formula	system	method	remark	integrated IR absorption intensity per cell, polarised along the surface normal [km/mol]
α-cristobalite SiO2(101) with 4.9 single silanols per nm²	band of the bend of OH bonded to Si (the higher in wavenumber of 2 such; one mode per cell) at the reacting site before the step Hf-O-H* + ZnEt2 → Hf-O-ZnEt* + C2H6 (earlier: HfCl4 binds at O-H and loses Cl as HCl, then H2O replaces the grafted group's Cl with OH, releasing HCl (three times)), 1.6 nm² cell	DFT (PBEsol)	not checked against measurements	21